Simulation summary

ZrF4 (β polymorph), (-111) surface, ligand transfer F* + GaCl3 → Cl* + GaFCl2, which hands Cl to a top Zr atom (originally bonded to 6 F), 1.80 nm² cell
functional: r2SCAN+rVV10
interatomic Cl-Zr distance in the activated complex (bond made by the reaction): 2.44 Å
interatomic Ga-F distance in the activated complex (bond made by the reaction): 1.87 Å
Ga-Cl separation at the saddle point (bond broken in the reaction): 2.93 Å
F-Zr separation at the saddle point (bond broken in the reaction): 2.15 Å
lower bound on the imaginary frequency of the transition state: 61 cm-1